According to ωB97M-V//ωB97X-D3(BJ), the precursor complex in the gas-phase ligand metathesis of WH3F3 with AlH3 giving WH4F2 and AlH2F (in the singlet electronic state) (remark: not checked against measurements) has a ΔH_298 with respect to the isolated reactants of -95.7 kJ mol⁻¹.
According to PBEsol ΔSCF on HSE06 geometries, an N atom (bonded to 3 Si at 1.75 to 1.77 Å; 2.2 Å from the defect's centre; 4.4 Å into the amorphous Si3N4 from the interface) at interstitial H (charge -1; 4.6 Å into the amorphous Si3N4 from the interface) in a stack of Si3N4 on Si(001) (remark: atoms' shifts narrowly missed their lab check; one small model of the interface) has a core-level shift (CLS) of N 1s from its mean binding energy inside the pristine (defect-free) amorphous Si3N4 of -0.23 eV, an initial-state contribution to the N 1s core-level shift relative to the mean line position inside defect-free amorphous Si3N4 of -0.13 eV and a core-hole screening part of the nitrogen 1s XPS peak shift from the mean position inside the defect-free amorphous Si3N4 layer of -0.10 eV.
At the ωB97M-V//ωB97X-D3(BJ) level, the gas-phase abstraction reaction of Ta(CH3)3Cl2 with OH to give Ta(CH2)(CH3)2Cl2 and H2O (remark: this method missed its lab check on transition metals' reaction enthalpies) shows an enthalpy change from reactants to products at 298 K of -82.8 kJ mol⁻¹, a reaction Gibbs energy Δ_rG at 100 °C and 1 bar of -91.0 kJ mol⁻¹, a reaction Gibbs energy Δ_rG at 200 °C and 1 bar of -93.4 kJ mol⁻¹, a reaction Gibbs energy Δ_rG at 300 °C and 1 bar of -95.7 kJ mol⁻¹ and a reaction Gibbs energy Δ_rG at 400 °C and 1 bar of -98.1 kJ mol⁻¹.
At the PW6B95-D3(BJ)//ωB97X-D3(BJ) (ωB97X-V for some structures) level, the gas-phase reaction Ru(C2H5)Cp(CO)2 + Si(OH)3(Si(OH)3) → Ru(Si(OH)3)(C2H5)(CO)2 + Si(OH)3(cyclo[CHCHCHCHCH]) (second reactant: a molecular model of an oxygen vacancy, which is an Si-Si bond; surface modeled: silica) (remark: not checked against measurements) shows an enthalpy change from reactants to products at 298 K of 80.5 kJ mol⁻¹.
At the r2SCAN molecular dynamics level, the recoil ejection of Cl from the surface of molybdenum (100) (clean starting surface, added chlorine coverage 7.6 nm⁻²) (T = 0 K, cell area A = 0.79 nm², E_recoil = 4.761 eV, outward and ⊥ surface, outermost Cl bound to 2 substrate Mo atoms, single trajectory) shows an elevation of Cl relative to its starting height at an elapsed time of 10.32 fs of 0.51 Å, an elevation of Cl relative to its starting height at an elapsed time of 22.79 fs of 1.04 Å, an elevation of Cl relative to its starting height at an elapsed time of 37.9 fs of 1.57 Å, an elevation of Cl relative to its starting height at an elapsed time of 53.11 fs of 2.01 Å and an elevation of Cl relative to its starting height at an elapsed time of 74.75 fs of 2.55 Å.
According to r²SCAN, Zr diffusion along the Σ13 (320)[001] symmetric tilt grain boundary in fcc Cu (remark: this method missed its lab check) has a total activation energy for diffusion along [001] of 1.48 eV and a total activation energy for diffusion along [2-30] of 2.17 eV.
At the LAK on r2SCAN geometries level, an O atom (bonded to 1 In and 2 Ga at 1.86 to 2.09 Å) in indium gallium oxide (amorphous, 1 In per 5 Ga) (quenched sample no. 3, free of defects) (remark: such values missed their lab check; a learned potential made the glass) shows a NQCC C_Q for ¹⁷O of 6.64 MHz.
At the G0W0@ωB97X-D3(BJ)//ωB97X-D3(BJ) level, gaseous N2F2 (name: difluorodiazene) (remark: not checked against measurements) shows a binding energy of the occupied level numbered 7 from the HOMO, degenerate sets counted once of 21.2 eV, a binding energy of the occupied level numbered 8 from the HOMO, degenerate sets counted once of 23.3 eV, a binding energy of the occupied level numbered 9 from the HOMO, degenerate sets counted once of 33.2 eV, a binding energy of the occupied level numbered 10 from the HOMO, degenerate sets counted once of 39.3 eV and a binding energy of the occupied level numbered 11 from the HOMO, degenerate sets counted once of 40.9 eV.
At the r2SCAN+rVV10 level, Ga2S2Se quintuple layer of α-In2Se3 type (S-Ga-Se-Ga-S from the top) (geometry optimized from a polar guess, CN 4 metal at the bottom and CN 6 metal at the top) (remark: not checked against measurements) shows a distance between the top and bottom atomic planes of 6.10 Å, a height of the middle anion above the metals' mean of 0.338 Å, an out-of-plane polarization P_2D (positive upward) of -12.81 pC/m and a step in the planar-averaged electrostatic potential, upper vacuum minus lower of -1.446 V.
According to HSE06 on r2SCAN geometries, an In atom (bonded to 5 O and 1 H; to 6 O without the defect; 2.33 Å from the defect) at an O vacancy holding one H (charge +1; as H on metal; the missing O was bonded to 4 In; nearest metals In at 2.0 Å, In at 2.3 Å, In at 2.4 Å, In at 2.5 Å and In at 3.3 Å) in indium gallium oxide (amorphous, 2 In per 1 Ga) (remark: such values missed their lab check, which had only other elements; a learned potential made the glass; includes a lasting rearrangement of the glass) has a nuclear quadrupole interaction constant C_Q(¹¹⁵In) of -295 MHz.
According to PBEsol, a cluster of 6 Zn atoms on the clean Ta termination of θ-TaN(0001) (not reacted with the substrate) (remark: the same calculation in r2SCAN+rVV10 missed its lab check; a larger cell may hold a lower, longer shape) has an energy of the heaped or upright form relative to the flat-lying form of 0.44 eV.
According to RPBE, a regular Zr-O bond near the o-Hf0.5Zr0.5O2(100)/a-SiO2 interface (0.6 Å into the orthorhombic Hf0.5Zr0.5O2 from interface 1, total charge 0, reaction: Zr-O + H2 → Zr-H + H-O) (remark: one path at one site in one model; not checked against measurements) has a relative energy of the initial state (zero: separated neutral site and H2 gas molecule) of 0.45 eV, an E_TS relative to neutral site + H2(g) of 2.14 eV and a final-state energy relative to the isolated neutral site and gas-phase H2 of 1.37 eV.